First-principles data

2H-AlN, Co substituting for Al (CoAl), q = +2, defect density 1×10²⁰ cm⁻³, without phonon-carrier scattering, orientational average; r²SCAN + T-matrix and Boltzmann transport (remark: this method missed its lab check on dopants that give free carriers; the defect's scattering is probably a little low); loss of lattice thermal conductivity (LTC) at room temperature 48 %; increase in inverse thermal conductivity at room temperature 2.7 m K/kW
zincblende GaSb (#216), W substituting for Ga (WGa), charge state +1, 2 unpaired electrons, free-carrier scattering neglected, defect concentration 1 × 10²⁰ cm⁻³; r²SCAN + T-matrix and Boltzmann transport (remark: this method missed its lab check on dopants that give free carriers; the defect's scattering is probably a little low; leaves out scattering by the defect's spin or reorientation); loss of lattice thermal conductivity (LTC) at room temperature 47 %; increase in inverse thermal conductivity at room temperature 24 m K/kW
zincblende AlP, Ta substituting for Al (TaAl), charge state +2, free-carrier scattering neglected, defect concentration 1 × 10²⁰ cm⁻³; HSE06 (partly with r²SCAN force constants) + T-matrix and Boltzmann transport (remark: the same calculation in r2SCAN missed its lab check on dopants that give free carriers; the defect's scattering is probably a little low; from a small supercell, whose images affect the defect strongly); loss of lattice thermal conductivity (LTC) at room temperature 70 %; increase in inverse thermal conductivity at room temperature 22 m K/kW
sphalerite ZnTe, Sb substituting for Te (SbTe), charge state -1, free-carrier scattering neglected, defect concentration 1 × 10²⁰ cm⁻³; r²SCAN + T-matrix and Boltzmann transport (remark: this method missed its lab check on dopants that give free carriers; the defect's scattering is probably a little low; the change in the bonds probably reaches beyond the atoms calculated); loss of lattice thermal conductivity (LTC) at room temperature 4.5 %; increase in inverse thermal conductivity at room temperature 2.6 m K/kW
BN (F-43m), interstitial W, neutral, 1e20 defects/cm³; PBEsol (partly with r²SCAN force constants) + T-matrix and Boltzmann transport (remark: the same calculation in r2SCAN missed its lab check; from a small supercell, whose images affect the defect strongly); loss of lattice thermal conductivity (LTC) at room temperature 83 %; increase in inverse thermal conductivity at room temperature 5.5 m K/kW
zincblende GeSi, W substituting for Ge (WGe), modeled as ordered, q = -2 defects at 1E20/cm³, no phonon scattering by electrons or holes; PBEsol (partly with r²SCAN force constants) + T-matrix and Boltzmann transport (remark: the same calculation in r2SCAN missed its lab check on dopants that give free carriers; from a small supercell, whose images affect the defect strongly; the real, disordered material conducts heat much less well); loss of lattice thermal conductivity (LTC) at room temperature 65 %; increase in inverse thermal conductivity at room temperature 17 m K/kW
sphalerite ZnSe, vacancy on Zn's site, charge state -2, free-carrier scattering neglected, defect concentration 1 × 10²⁰ cm⁻³; PBEsol (partly with r²SCAN force constants) + T-matrix and Boltzmann transport (remark: the same calculation in r2SCAN missed its lab check on dopants that give free carriers; the defect's scattering is probably a little low; a lower structure may have been missed; this charge state may not be the stable one); loss of lattice thermal conductivity (LTC) at room temperature 40 %; increase in inverse thermal conductivity at room temperature 36 m K/kW